PET-OMAD-S (machine-learned potential) gives RhMg₂ [C2/c] a B0 of 86 GPa. PET-OMat-S (machine-learned potential) predicts that Ni₆Rh₃ScY₂ [C2/m] has a B0 of 137 GPa. PET-OMat-S (machine-learned potential) gives Ru₄FeMnTi₂ [I4/mmm] a B0 of 204 GPa. GGA-PBEsol predicts that Pb₇Pd₅ [I4mm] has a B0 of 85 GPa. MACE-MPA-0 (machine-learned potential) gives Rh₁₀ScZr [C2/m] a B0 of 214 GPa. vdW-DF2 predicts that ScCaAgF₆ [P3] has a B0 of 91 GPa. N12 gives Sc₂Sr₃O₅Se [P4/mmm] a B0 of 95 GPa. GGA-PBEsol predicts that AgHf [P2₁/m] (remark: doubtful: it relaxed to a cell whose proportions differ from the given one's by over 8%) has a B0 of 122 GPa. Stillinger-Weber (force field) gives HgZn4Te5 [I-4] a B0 of 51 GPa. PET-OMAD-S (machine-learned potential) gives Ru₃Ta₂Ti [P4/mmm] a B0 of 240 GPa. GGA-PBEsol predicts that K₂H₂S [C2/c] has a B0 of 21 GPa. GGA-PBEsol predicts that BiSnIn₂Au [P3m1] has a B0 of 56 GPa. MACE-MPA-0 (machine-learned potential) gives MoZrCN [P-6] a B0 of 227 GPa. GGA-PBEsol gives AcCsSeS [P2/m] a B0 of 34 GPa. rVV10 predicts that ordered TiMoS₀.₅Se₃.₅ [P3m1] has a B0 of 46 GPa. HSE06 gives Al₂NiMo [Fm-3m] a B0 of 170 GPa. PET-OMat-S (machine-learned potential) predicts that WMoSi2 [P21/m] has a B0 of 224 GPa. PET-OMAD-S+D3(BJ) (machine-learned potential) gives PbGa₂MgN₄ [I-42m] a B0 of 148 GPa. HSE06 gives InZn₂YMg [I-4m2] a B0 of 63 GPa. GGA-PBEsol predicts that MgHg2Be2ZnS6 [Cm] has a B0 of 72 GPa. AM05 predicts that ordered Mg₀.₇₅Hg₀.₂₅O [P-6m2] has a B0 of 118 GPa. PET-OMAD-S (machine-learned potential) predicts that Al₃Pt₄Ge [Pm] has a B0 of 151 GPa. GGA-PBEsol predicts that GaIr₂TiLa [I-4m2] has a B0 of 147 GPa. GGA-PBEsol gives BiAg₄K₂As [Pmm2] a B0 of 22 GPa. GGA-PBEsol gives Mg₂CaSe₂S [Imm2] a B0 of 62 GPa. GGA-PBEsol gives YNbO4 [P2/c] a B0 of 161 GPa. PET-OMAD-S (machine-learned potential) gives SrBa₂B₂O₆ [R-3m] a B0 of 80 GPa. MACE-MPA-0 (machine-learned potential) predicts that SrH4O2Br2 [C2/m] (remark: doubtful: it relaxed to a cell whose proportions differ from the given one's by over 8%) has a B0 of 17 GPa. PET-MAD-S 1.6 (machine-learned potential) predicts that Cd₆TeSe₅ [P31m] has a B0 of 45 GPa. GGA-PBEsol gives Ag2PtCu2Al3 [Cmm2] a B0 of 135 GPa. SevenNet-0 (machine-learned potential) predicts that NbW₃ [Pmm2] has a B0 of 289 GPa. GGA-PBEsol predicts that B₃P₂Sb [P3m1] has a B0 of 139 GPa.